- B2 VMn, (110) surface, 4.0 Å film: revPBE (remark: doubtful) DOS within ~0.2 eV of EF 1.279 states/eV per atom
- Na2TaNbO6 (No. 225): DFT (PBEsol) me* 0.39 m_0